compound; space group; system; functional; result
Al3AgIn2Ti2; #47; -; DFT (PBEsol); "density of states within about 0.4 eV of the Fermi energy 0.423 states/eV per atom; ΔH_mix relative to Ti2Ag3Al3 (Pmmm) and Ti2In3Al3 (Pmmm) -82.41 meV/atom"
Ni3N; #182; neutral N_i, 24-atom simulation cell; DFT-LDA; density of states within about 0.4 eV of the Fermi energy 0.608 states/eV per atom
TiAl3-type InPd3; #139; Lu_Pd (site 1 of 2), 1 of 24 replaced; HSE06 hybrid DFT; density of states within about 0.4 eV of the Fermi energy 0.265 states/eV per atom
Ti3HfN; #31; -; r2SCAN+SOC; density of states within about 0.4 eV of the Fermi energy 0.726 states/eV per atom
CoFe5Mn2; #160; -; r2SCAN meta-GGA; density of states within about 0.4 eV of the Fermi energy 1.523 states/eV per atom
Sc6Si2GeBr6; #12; -; vdW-DF-C09; density of states within about 0.4 eV of the Fermi energy 0.242 states/eV per atom
Rh3Ti5; #123; -; HSE06 hybrid DFT; density of states within about 0.4 eV of the Fermi energy 0.475 states/eV per atom
Au2LaGe2; #129; neutral O_i, 40-atom simulation cell; HSE06 hybrid DFT; density of states within about 0.4 eV of the Fermi energy 0.277 states/eV per atom